PET-MAD-S 1.6 (machine-learned potential) run on NbHfCN in #187 finished: lowest optical phonon at the zone centre (negative if imaginary) = 171.0 cm⁻¹
PBEsol run on Bi2Mg2Ca in #164, ε_[1-100] = -1%, uniaxial finished: lowest optical phonon at the zone centre (negative if imaginary) = 55.98 cm⁻¹
MACE-MPA-0 (machine-learned potential) run on YScTa2O8 in P2 finished: lowest optical phonon at the zone centre (negative if imaginary) = 92.95 cm⁻¹
EAM (force field) run on hcp Cu in P63/mmc finished: lowest optical phonon at the zone centre (negative if imaginary) = 107.3 cm⁻¹
PBE+D3(BJ) run on HfPtS4 in P2/m, +1% biaxial strain in the (100) plane finished: lowest optical phonon at the zone centre (negative if imaginary) = -77.41 cm⁻¹
PET-MAD-S 1.6 (machine-learned potential) run on ordered Cd0.5Hg0.5Te in #115, +2% strain along the [100] axis, no transverse cell relaxation finished: lowest optical phonon at the zone centre (negative if imaginary) = 21.15 cm⁻¹
PBE+D3(BJ) run on antimony(III) sulfide in #166, biaxial ε∥ = -2.4%, (0001) plane finished: lowest optical phonon at the zone centre (negative if imaginary) = 58.65 cm⁻¹
r2SCAN run on ZrSiC2 in R3m, +2.25% uniaxial strain along [0001], other dimensions held finished: lowest optical phonon at the zone centre (negative if imaginary) = 145.1 cm⁻¹, mean electronic relative permittivity = 12.57, long-wavelength refractive index (mean over directions) = 3.546
r2SCAN run on stannite Cu2CdSnSe4 in I-42m, -2.4% biaxial strain in the (001) plane finished: lowest optical phonon at the zone centre (negative if imaginary) = 46.77 cm⁻¹
AM05 run on zinc-blende indium(III) arsenide, biaxial ε∥ = +3%, (110) plane finished: lowest optical phonon at the zone centre (negative if imaginary) = 197.9 cm⁻¹
GFN1-xTB (tight binding) run on PtS2 in P-3m1 finished: lowest optical phonon at the zone centre (negative if imaginary) = -264.8 cm⁻¹
PBE+D3(BJ) run on 1T-tantalum(IV) selenide finished: lowest optical phonon at the zone centre (negative if imaginary) = 156.1 cm⁻¹
PET-OMat-S (machine-learned potential) run on AgAu2Co in #12 finished: lowest optical phonon at the zone centre (negative if imaginary) = 70.28 cm⁻¹
MACE-MPA-0 (machine-learned potential) run on NiCoW2 in #123 (remark: not the ground state) finished: lowest optical phonon at the zone centre (negative if imaginary) = 91.38 cm⁻¹
PBEsol run on Cu2Ag2SeTe in #99 finished: lowest optical phonon at the zone centre (negative if imaginary) = 30.72 cm⁻¹
PBE run on Au2Na in #227 finished: lowest optical phonon at the zone centre (negative if imaginary) = 55.50 cm⁻¹
PET-OMAD-S (machine-learned potential) run on AgTa in #129 finished: lowest optical phonon at the zone centre (negative if imaginary) = 116.3 cm⁻¹
PET-OMat-S (machine-learned potential) run on CdZn3S4 in P3m1 finished: lowest optical phonon at the zone centre (negative if imaginary) = 44.44 cm⁻¹
PET-OMat-S (machine-learned potential) run on GaInO3 in #194 finished: lowest optical phonon at the zone centre (negative if imaginary) = 81.28 cm⁻¹
MEAM (force field) run on B19′ TiNi, biaxial ε∥ = -1.5%, (010) plane (remark: doubtful: it relaxed to a cell whose proportions differ from the given one's by over 8%) finished: lowest optical phonon at the zone centre (negative if imaginary) = 199.2 cm⁻¹
PET-OMat-S (machine-learned potential) run on HgP2 in #96 finished: lowest optical phonon at the zone centre (negative if imaginary) = 29.11 cm⁻¹
r2SCAN+rVV10 run on In3GaTe2Se2 in P3m1, -3% uniaxial strain along [1-100] finished: lowest optical phonon at the zone centre (negative if imaginary) = 14.96 cm⁻¹
MACE-MPA-0 (machine-learned potential) run on Sc2BN3 in #164 finished: lowest optical phonon at the zone centre (negative if imaginary) = -528.3 cm⁻¹
PBEsol run on Al3SbAs2 in #119 finished: lowest optical phonon at the zone centre (negative if imaginary) = 67.29 cm⁻¹
r2SCAN run on ordered Si0.5Ge0.5 in #40, ε_[100] = +0.8%, uniaxial finished: lowest optical phonon at the zone centre (negative if imaginary) = 76.34 cm⁻¹
PBEsol run on CdZrO3 in Pm-3m finished: lowest optical phonon at the zone centre (negative if imaginary) = -252.1 cm⁻¹
PET-OMat-S (machine-learned potential) run on CuIn2P in #63 finished: lowest optical phonon at the zone centre (negative if imaginary) = 44.53 cm⁻¹
PBEsol run on tantalum tetratelluride in #124 finished: lowest optical phonon at the zone centre (negative if imaginary) = 53.35 cm⁻¹
r2SCAN+rVV10 run on CdCl2-type nickel dichloride, biaxial ε∥ = -1%, (0001) plane finished: lowest optical phonon at the zone centre (negative if imaginary) = 178.4 cm⁻¹
MACE-MPA-0 (machine-learned potential) run on rock-salt InN in Fm-3m, +1.5% uniaxial strain along [001] finished: lowest optical phonon at the zone centre (negative if imaginary) = 136.8 cm⁻¹
rev-vdW-DF2 run on lead sulphide in #186 finished: lowest optical phonon at the zone centre (negative if imaginary) = 32.98 cm⁻¹
PBE+D3(BJ) run on SiPBr in #46 finished: lowest optical phonon at the zone centre (negative if imaginary) = 79.70 cm⁻¹